First-principles data

crystal & symmetry & system & functional & remark & distance from the Er atom to its nearest neighbour, O (charge 0) [Å] & displacement of the Er atom from the lattice site (charge 0) [Å] & distance from the Er atom to its nearest neighbour, O (charge -1) [Å] & displacement of the Er atom from the lattice site (charge -1) [Å] \\
\hline
Pb2ZrTiO6 (PZT 50/50) & R3m & Er-for-Ti substitution (ErTi) & r2SCAN & this charge state isn't settled & 2.15 & 0.04 & 2.12 & 0.02 \\